r²SCAN gives Cr5Te4Se4 [C2/m] a magnetization M of 1.10 μB per atom. r²SCAN predicts that MoScN [P4/nmm, No. 129] has a magnetization M of 0.00 μB per atom. r²SCAN gives GdHfRh2 [P4/mmm] (remark: the magnetic order is undecided) a magnetization M of 1.82 μB per atom. r2SCAN+rVV10 predicts that ZrCrTe₄ [P2/m, No. 10] (remark: the magnetic order is undecided) has a magnetization M of 0.44 μB per atom. r²SCAN gives GaPt₂ [Pmma, No. 51] a magnetization M of 0.00 μB per atom. r2SCAN+rVV10 gives Pd₃SrLi₉ [C2/m, No. 12] a magnetization M of 0.00 μB per atom. r²SCAN predicts that V₁₅GeP₆₄ [C2, No. 5] (remark: the magnetic order is undecided) has a magnetization M of 0.01 μB per atom. r²SCAN predicts that double perovskite MgLaNaTeO₆ has a magnetization M of 0.00 μB per atom. HSE predicts that ThTi2O6 [C2/m] has a magnetization M of 0.00 μB per atom. r2SCAN+rVV10 gives osarsite (OsAsS) [P2₁/c, No. 14] a magnetization M of 0.00 μB per atom. r²SCAN gives TlHo₃N [Pm3̄m, No. 221] (remark: 4f moments left out) a magnetization M of 0.00 μB per atom. r²SCAN gives Cu2GeS3 [Imm2] a magnetization M of 0.00 μB per atom. r2SCAN+rVV10 predicts that Y₂CaO₂ [I4/mmm, No. 139] has a magnetization M of 0.00 μB per atom. r²SCAN predicts that K3Zn2F7 [I4/mmm] has a magnetization M of 0.00 μB per atom. r²SCAN predicts that V2ReOs [Fm-3m] has a magnetization M of 0.14 μB per atom. r2SCAN+rVV10 predicts that MnGe₂S₄ [R3̄m, No. 166] has a magnetization M of 0.00 μB per atom. r2SCAN+rVV10 gives Ge₂SiS₆ [C2/c, No. 15] a magnetization M of 0.00 μB per atom. r²SCAN gives Cd₂HgTe₃ [Cc, No. 9] a magnetization M of 0.00 μB per atom. HSE predicts that CaB₂C₆ [P6/mmm, No. 191] has a magnetization M of 0.00 μB per atom. r2SCAN+U gives cuprite (Cu₂O) a magnetization M of 0.00 μB per atom. r²SCAN predicts that Mo6RuGa [Pm-3] has a magnetization M of 0.13 μB per atom. r2SCAN+rVV10 gives Ca2Cd3Se5 [I-4m2] a magnetization M of 0.00 μB per atom. r²SCAN predicts that ordered Sc₀.₁₂₅Ga₀.₈₇₅N [Cm, No. 8] has a magnetization M of 0.00 μB per atom. r²SCAN gives Zr₂HfUC₄ [R3m, No. 160] a magnetization M of 0.00 μB per atom.